{"compound": "Cd3Tl2Sb3", "space_group": "P-1", "system": "P substitutional on Sb (next to 3 Cd and 1 Sb), 1 out of 12", "method": "r2SCAN meta-GGA", "remark": "doubtful: it includes the strain energy of another functional's geometry", "substitution energy [eV]": 0.2}
{"compound": "B4PAsSb2", "space_group": "Pmm2", "system": "S substitutional on As, 1 out of 8", "method": "SOGGA", "remark": "doubtful: it includes the strain energy of another functional's geometry", "substitution energy [eV]": 0.8}
{"compound": "stannite Cu2ZnSiS4", "space_group": "I-42m", "system": "Sb substituting for S, 1 in 16", "method": "r²SCAN+D3(BJ)-ATM", "remark": "doubtful: it includes the strain energy of another functional's geometry", "substitution energy [eV]": 2.7}
{"compound": "Cu3SbSe4", "space_group": "I-42m", "system": "Sn substituting for Cu (site 2 of 2), 1 in 12", "method": "PET-MAD-S 1.6 (machine-learned potential)", "substitution energy [eV]": 0.7}
{"compound": "NiZnAs", "space_group": "F-43m", "system": "Mg substitutional on Zn, 1 out of 8", "method": "r²SCAN+rVV10", "substitution energy [eV]": -0.5}
{"compound": "Sc5GeTe5", "space_group": "P-1", "system": "I substitutional on Te (site 3 of 3), 1 out of 15", "method": "r2SCAN meta-GGA", "substitution energy [eV]": 0.5}
{"compound": "In7P3As4", "space_group": "R3", "system": "Sn substitutional on As (site 2 of 2), 1 out of 8", "method": "TM", "remark": "doubtful: it includes the strain energy of another functional's geometry", "substitution energy [eV]": 1.5}
{"compound": "Mo3Al2C", "space_group": "P4132", "system": "Tl substituting for Al, 1 in 8", "method": "r2SCAN meta-GGA", "substitution energy [eV]": 2.1}
{"compound": "Au3Ag3Ga", "space_group": "P6_3/m", "system": "Pb substitutional on Ga, 1 out of 4", "method": "r2SCAN meta-GGA", "substitution energy [eV]": 0.6}
{"compound": "Sc2Co3Al", "space_group": "R-3m", "system": "Cd substitutional on Al, 1 out of 4", "method": "r2SCAN meta-GGA", "remark": "doubtful: the cells may be in different spin or electronic states, so their differences needn't come from the stated change", "substitution energy [eV]": -0.9}
{"compound": "Au2Ag7", "space_group": "P-62m", "system": "Zn substitutional on Ag (11-fold site), 1 out of 21", "method": "GGA-PBEsol", "substitution energy [eV]": -0.3}
{"compound": "CsAgO", "space_group": "I4/mmm", "system": "Pb substituting for Ag, 1 in 12", "method": "SCAN+rVV10", "remark": "doubtful: it includes the strain energy of another functional's geometry", "substitution energy [eV]": 0.5}
{"compound": "Y4C2Te", "space_group": "P21/m", "system": "Se substituting for Te, 1 in 4", "method": "PET-OMAD-S (machine-learned potential)", "substitution energy [eV]": -0.8}
{"compound": "CaCu2O3", "space_group": "Pmmn", "system": "Cr substitutional on Ca, 1 out of 8", "method": "GGA-PBEsol", "substitution energy [eV]": 2.6}
{"compound": "SnGe11", "space_group": "Pm", "system": "Sb substitutional on Ge (site 1 of 11), 1 out of 44", "method": "SevenNet-0 (machine-learned potential)", "substitution energy [eV]": 0.2}
{"compound": "MgZr3", "space_group": "P4/mmm", "system": "Hf substitutional on Zr (next to 12 Zr), 1 out of 27", "method": "SOGGA", "substitution energy [eV]": -0.1}
{"compound": "RbK2Bi", "space_group": "P-6m2", "system": "Na substituting for K (next to 3 Bi and 6 K), 1 in 12", "method": "MS1", "remark": "doubtful: it includes the strain energy of another functional's geometry", "substitution energy [eV]": 0.0}
{"compound": "cinnabar (mercury sulfide)", "space_group": "P3_221", "system": "Nb substitutional on Hg, 1 out of 12", "method": "GGA-PBEsol", "remark": "doubtful: it includes the strain energy of another functional's geometry", "substitution energy [eV]": -0.1}
{"compound": "VTi3C3N", "space_group": "R3m", "system": "As substitutional on N, 1 out of 4", "method": "TM", "remark": "doubtful: it includes the strain energy of another functional's geometry", "substitution energy [eV]": 4.9}
{"compound": "BaSnO3 (barium stannate)", "space_group": "Imma", "system": "In substitutional on Sn, 1 out of 6", "method": "SG4", "substitution energy [eV]": 2.3}
{"compound": "Ti2NbAl3", "space_group": "Cmmm", "system": "Zn substitutional on Al (next to 4 Al, 2 Nb and 6 Ti), 1 out of 18", "method": "HSE06 hybrid DFT", "substitution energy [eV]": 0.6}
{"compound": "Mg2SiO4 (magnesium orthosilicate)", "space_group": "I4_1/amd", "system": "As substitutional on Mg, 1 out of 8", "method": "GGA-PBEsol", "substitution energy [eV]": 6.9}
{"compound": "Zn2SnSiP4", "space_group": "I-4", "system": "Ge substitutional on Si, 1 out of 5", "method": "GGA-PBEsol", "substitution energy [eV]": 0.4}
{"compound": "TiOsRuSi", "space_group": "F-43m", "system": "Ga substitutional on Si, 1 out of 8", "method": "GGA-PBEsol", "substitution energy [eV]": 0.9}
{"compound": "TiS3 (titanium trisulfide)", "space_group": "P2_1/m", "system": "Lu substitutional on Ti, 1 out of 8", "method": "HSE06+D3(BJ)", "substitution energy [eV]": 0.1}
{"compound": "SrCaS2O8", "space_group": "P-3m1", "system": "N substitutional on O (1-fold site), 1 out of 24", "method": "r²SCAN+D3(BJ)-ATM", "substitution energy [eV]": 5.4}
{"compound": "B2 PdAl", "space_group": "Pm-3m", "system": "Sn substituting for Pd, 1 in 16", "method": "r²SCAN-L", "remark": "doubtful: it includes the strain energy of another functional's geometry", "substitution energy [eV]": 3.1}
{"compound": "FePt5", "space_group": "P-62m", "system": "Ni substitutional on Fe, 1 out of 6", "method": "r²SCAN+rVV10", "substitution energy [eV]": 1.0}
{"compound": "Au2Cu4Sn3Bi3", "space_group": "P3m1", "system": "Pt substituting for Au (next to 6 Bi and 2 Cu), 1 in 6", "method": "HSE06 hybrid DFT", "remark": "doubtful: it includes the strain energy of another functional's geometry", "substitution energy [eV]": -0.9}
{"compound": "c-zirconium(IV) nitride", "space_group": "I-43d", "system": "Y substitutional on Zr, 1 out of 12", "method": "GGA-PBEsol", "substitution energy [eV]": 1.4}
{"compound": "zinc-blende ZnS", "space_group": "F-43m", "system": "Ta substituting for Zn, 1 in 27", "method": "HSE06 hybrid DFT", "remark": "doubtful: it includes the strain energy of another functional's geometry", "substitution energy [eV]": 3.5}
{"compound": "Mg2Pb3S5", "space_group": "C2/m", "system": "Bi substituting for Mg, 1 in 6", "method": "DFT-LDA", "remark": "doubtful: it includes the strain energy of another functional's geometry", "substitution energy [eV]": 2.8}